Computed values

Compound & Theory & Remark & Reaction enthalpy at 298 K [kJ/mol] \\
\hline
gas-phase reaction CH2F2 → CH2F + F & r²SCAN+rVV10//PBE0-D3(BJ) & not checked against measurements & 484.3 \\